Simulation summary

formula  symmetry  case  functional  remark  adsorption energy of H2O by RPBE [eV]  adsorption energy of NH3 by RPBE [eV]  adsorption energy of H2O less that of NH3 by RPBE [eV]
Zn<sub>2</sub>PtRu<sub>3</sub>O<sub>12</sub>(100) surface  Cmmm  slab: large  RPBE  -  -0.50  -1.29  0.79
Cu<sub>6</sub>PtO<sub>8</sub>(102) surface  P2/m  slab: large  RPBE  relaxed again to a volume 10% larger than its try's  -0.72  -1.39  0.68